Computed values

crystal & space group & system & functional & remark & result \\
\hline
Ca2BiAs & #123 & (110) slab, slab thickness = 7.5 Å & DFT-HSE06 & - & mean density of states in a window of roughly ±0.2 eV centred on EF 0.467 states/eV per atom \\
AlSb & Cm & - & DFT-PBEsol & doubtful & mean density of states in a window of roughly ±0.2 eV centred on EF 0.295 states/eV per atom \\
CaIrO3-type NaCoF3 & - & (110) slab, slab thickness = 8.5 Å & DFT-PBEsol & - & mean density of states in a window of roughly ±0.2 eV centred on EF 0.819 states/eV per atom; spin polarization near the Fermi level -100 % \\
ordered YGa1.5Al1.5 & #166 & (0001) slab, slab thickness = 9.3 Å & DFT-HSE06 & doubtful & mean density of states in a window of roughly ±0.2 eV centred on EF 0.533 states/eV per atom \\